Simulation summary

compound & space group & theory & reflectance (450 nm) [%] & reflectance (550 nm) [%] & reflectance (633 nm) [%] & reflectance (650 nm) [%] \\
\hline
Ba2 Ge1 Pd4 Sn3 & P-4m2 & DFT-r2SCAN & 35 & 63 & 67 & 67 \\
Cu6 Si1 Zn2 & C2/m & DFT-r2SCAN & 53 & 63 & 73 & 74 \\
Ag1 Pd3 Ti8 & P4/mmm & DFT-r2SCAN & 59 & 61 & 62 & 62 \\
In5 La6 Sb1 & Immm & DFT-r2SCAN & 51 & 59 & 61 & 60 \\
Ir2 Ru1 Sc3 & P-3m1 & DFT-r2SCAN & 36 & 45 & 59 & 60 \\
Sc4SiN2S & P-6m2 & DFT-r2SCAN & 40 & 45 & 49 & 50 \\
Ag1 Y6 Zn5 & Cmmm & DFT-r2SCAN & 46 & 47 & 49 & 49 \\
Dy1 Ge2 Pt2 & P4/nmm & DFT-r2SCAN & 39 & 46 & 56 & 56 \\
As4 Ba3 Pd2 & C2/m & r2SCAN+rVV10 & 39 & 41 & 41 & 41 \\
Hf1 Ru1 Sc1 Zn1 & P4mm & DFT-r2SCAN & 46 & 53 & 53 & 53 \\
Sc6FeSn2 & P-62m & DFT-r2SCAN & 43 & 46 & 46 & 47 \\
Sr3Au4Sn4 & Immm & DFT-r2SCAN & 43 & 48 & 59 & 60 \\